Calculated properties

Within optB88-vdW//r²SCAN+rVV10, Co(CO)3(NO) adsorbed on bare TiN(100) slab (slab cell with a surface area of 1.16 nm²) (remark: not checked against measurements; its electronic state is in doubt; the adsorbed molecule has a nearly broken bond) is found to have an E_ads of the molecule (negative = bound) of -2.23 eV.
The reaction HfCp(OMe)3 → Hf(C5H5)(OMe)2* + OMe* (HfCp(OMe)3 = (cyclopentadienyl)trimethoxohafnium) at a full inhibitor layer of aniline (bound by aniline → C6H6N* + ½ H2; 5.4 per nm²), less one molecule per cell, on clean Cu(111) surface (slab cell with a surface area of 1.48 nm²) was studied in optB88-vdW//r²SCAN+rVV10 (remark: not checked against measurements; a structure isn't fully relaxed; from a constrained structure, not a true saddle), where its E_TS relative to the separated reactants equals 1.80 eV, its transition-state energy relative to the adsorbed state equals 2.53 eV and its transition-state destabilization by the inhibitor (positive if raised), inhibited minus uninhibited surface at their respective best sites equals 2.16 eV.